Calculated properties

Formula, Symmetry, System, Method, Result
trigonal Sn2MnBa3O9, No. 164, "neutral vacancy on the Sn sublattice, periodic cell with 30 atoms", r²SCAN, mean radial shift ⟨Δr⟩ of the defect's first neighbours (negative if inward) 0.167 Å; maximum displacement of a host atom from its unrelaxed position 0.218 Å
Sr3Pd2Al9, Immm, -, HSE, formation energy per atom -0.47 eV per atom